Formula  Symmetry  Theory  Electron effective mass m* [mₑ]
Rb₂SeI₄  I4/mmm, No. 139  HSE  0.54
ZnMoO₄  I4₁/a, No. 88  GGA-PBEsol  1.02
KHI₂  I4/mcm, No. 140  HSE  0.31
AuPS₂  Pm, No. 6  r²SCAN+D4  0.35
HgGeF6  R-3  PBEsol+D3  0.49
Li₂Sc₂STe₃  C2, No. 5  GGA-PBEsol  1.10
Mg₂CdHgTe₄  Pm, No. 6  GGA-PBEsol  0.11
YAlO3  P21/m  vdW-DF-C09  0.46